First-principles data

Na₂TlAlS₄ (I-4)
functional: DD-r2SCANH with spin-orbit coupling
excess of the least direct gap over the band gap by DD-r2SCANH: 0.03 eV

NbSF₃ (Imm2)
functional: DD-r2SCANH with spin-orbit coupling
excess of the least direct gap over the band gap by DD-r2SCANH: 0.02 eV

Li₂BaSnS₄ (I-42m)
functional: DD-r2SCANH with spin-orbit coupling
excess of the least direct gap over the band gap by DD-r2SCANH: 0.00 eV

TlVTeO5 (Cc)
functional: DD-r2SCANH with spin-orbit coupling
excess of the least direct gap over the band gap by DD-r2SCANH: 0.00 eV

NaPa3O8 (C2/m)
functional: DD-r2SCANH with spin-orbit coupling
excess of the least direct gap over the band gap by DD-r2SCANH: 0.10 eV

tetragonal bismuth(III) oxybromide (P4/nmm)
functional: DD-r2SCANH with spin-orbit coupling
excess of the least direct gap over the band gap by DD-r2SCANH: 0.19 eV

Pb2BrCl3 (Pn-3m)
functional: DD-r2SCANH with spin-orbit coupling
excess of the least direct gap over the band gap by DD-r2SCANH: 0.38 eV

Cs₂Nb₃TcO₁₂ (R3m)
functional: DD-r2SCANH with spin-orbit coupling
excess of the least direct gap over the band gap by DD-r2SCANH: 0.00 eV

RaPbW₂O₈ (I-4)
functional: DD-r2SCANH with spin-orbit coupling
excess of the least direct gap over the band gap by DD-r2SCANH: 0.26 eV

Cs₂SnI₂Cl₂ (Fmm2)
functional: DD-r2SCANH with spin-orbit coupling
excess of the least direct gap over the band gap by DD-r2SCANH: 0.01 eV

elpasolite K₂LiAlF₆
functional: DD-r2SCANH
excess of the least direct gap over the band gap by DD-r2SCANH: 0.00 eV

WMo₂Te₆ (Cm)
functional: DD-r2SCANH with spin-orbit coupling
excess of the least direct gap over the band gap by DD-r2SCANH: 0.32 eV

caesium nitrate (Pmmn)
functional: DD-r2SCANH with spin-orbit coupling
excess of the least direct gap over the band gap by DD-r2SCANH: 0.00 eV

TlAlMo2O8 (P-3m1)
functional: DD-r2SCANH with spin-orbit coupling
excess of the least direct gap over the band gap by DD-r2SCANH: 0.05 eV

ordered Sr₀.₂₅Ca₀.₇₅BrF (P4mm)
functional: DD-r2SCANH with spin-orbit coupling
excess of the least direct gap over the band gap by DD-r2SCANH: 0.00 eV

Na₂Tl₂SiSe₄ (C2/c)
functional: DD-r2SCANH with spin-orbit coupling
excess of the least direct gap over the band gap by DD-r2SCANH: 0.27 eV